With r2SCAN meta-GGA, we obtain for an O vacancy holding one H in amorphous InGaZnO4 of low density (5.53 g/cm³) (charge 0, with H bonded to Zn at 1.75 Å, Zn at 1.77 Å, and 2.56 Å from the nearest O) (remark: a learned potential made the glass) a Bader charge of H of -0.45 e.
With r2SCAN meta-GGA, we obtain for C on O's site next to Sc on Hf's site in HfO2 (Pca21) (charge -1, at a 3-fold site of O, C1 symmetry, atom: the defect's C, with 1 O, 3 Hf and 1 Sc as neighbours) (remark: the structure may be metastable in r2SCAN) a largest principal self-force constant with all other atoms frozen of 23.2 eV/Å², an on-site force constant along the intermediate principal axis (all other atoms fixed) of 17.8 eV/Å² and a self-force constant along the softest principal axis with the rest of the lattice frozen of 10.2 eV/Å².
With HSE06 hybrid DFT, we obtain for wurtzite Al0.67Sc0.33N with Be on 12.5% of the cation sites and compensating vacancies on 4.17% of the N sites (stress-free, one quasi-random Al26Sc16Be6N46 cell, single domain) (remark: the same calculation in r2SCAN+rVV10 missed its lab check) a piezoelectric coefficient d33 of 30.3 pm/V, a piezoelectric coefficient d31 of -10.1 pm/V, a piezoelectric coefficient d15 of -1.5 pm/V and an effective piezoelectric coefficient d33,f of a clamped film along c of 16.28 pm/V.
With scalar-relativistic r2SCAN, we obtain for the isolated neutral Be–Au diatomic system (lowest electronic state found, relative to the separate atoms) (remark: not checked against measurements) a V(r = 1 Å) of 40.06 eV, a V(r = 1.1 Å) of 24.21 eV, a V(r = 1.2 Å) of 14.28 eV, a V(r = 1.3 Å) of 7.918 eV, a V(r = 1.4 Å) of 3.781 eV and a V(r = 1.5 Å) of 1.085 eV.
Calculations on a free-standing (111) slab of polar orthorhombic (Pca21) Hf0.5Zr0.5O2 with 8 cation layers (polar axis c, Hf and Zr in alternate planes, with 1 × (OH⁻ added on the positive face and H⁺ added on the negative face) per 45 Å² cell) with r2SCAN+rVV10 (remark: not checked against measurements) yield a mean bond length in cation plane 7 from the P+ surface of 2.139 Å and a mean bond length in cation plane 8 from the P+ surface of 2.119 Å.
Calculations on the gas-phase dissociative ionization e⁻ + CH2C≡CH → C2H⁺ + CH2 + 2 e⁻ (parent molecule: propargyl radical) with r2SCAN-D4//ωB97X-D3(BJ) (remark: not checked against measurements) yield a thermochemical threshold Eth(0 K) of 17.60 eV.
Calculations on a surface Mo atom (bonded to 2 O and 10 Mo, and to Cl of the adsorbate; 1.1 Å below the adsorbate-free surface's top heavy atom) beside reacted SiHCl3 (split into Cl2HSi (on O) and Cl (on Mo)) on Mo(110)-(2×1) with 0.5 ML of O in threefold hollow sites (coverage 0.89 per nm²) with PBEsol ΔSCF on r2SCAN+rVV10 geometries (remark: its lab check passed, but had no case like this; other products may be lower) yield a Mo 3d5/2 core-level binding energy relative to EF (calibrated against one experimental peak) of 228.27 eV and a Mo 3d5/2 BE shift from the substrate signal of 0.37 eV.
Calculations on the aqueous conversion of [Cd(NO3)(H2O)5]⁺ (distorted pentagonal bipyramidal, singlet, ligand bound by 2 O) to [Cd(NO3)(H2O)4]⁺ (octahedral, singlet, ligand bound by 2 O) (balanced by liquid water; ligand, in any protonation state: nitrate) with PBE0-D3(BJ)/SMD//B3LYP-D4 with no outer waters (remark: not checked against measurements) yield a standard-state Gibbs free energy change (25 °C) of 4.4 kJ/mol.
With r2SCAN meta-GGA, we obtain for Si3N4/Si(111) interface with a nearby nitrogen vacancy (2.9 Å into the amorphous Si3N4 from interface 2, at a site bonded to 3 Si) (remark: one site in one model; one charge is only metastable; the same calculation in HSE06 missed its lab check) an Et − Ev (+1/0), Si of 0.89 eV.
With rev-vdW-DF2, we obtain for Si3H8 adsorbed on Si-terminated IrSi(011) (axes b < a < c) (remark: this method missed its lab check; some starts fell apart, so it may be short-lived) an E_ads (negative if bound) of -0.59 eV and an E_f (vs. SiH4(g), H2(g)) of -0.44 eV.
With scalar-relativistic LDA, we obtain for the isolated neutral K–Xe diatomic system (lowest electronic state found, relative to the separate atoms) (remark: not checked against measurements) a V(r = 1.2 Å) of 94.34 eV, a V(r = 1.3 Å) of 67.24 eV, a V(r = 1.4 Å) of 49.11 eV, a V(r = 1.5 Å) of 35.98 eV, a V(r = 1.6 Å) of 26.57 eV and a V(r = 1.8 Å) of 14.46 eV.
With r2SCAN meta-GGA, we obtain for glide on (111) with slip vector 1/2[1-10] in InSb (No. 216) (in the shuffle set, under 3% compressive strain along the plane's normal, counting the work against that constant stress) a length of the slip vector, b of 4.635 Å.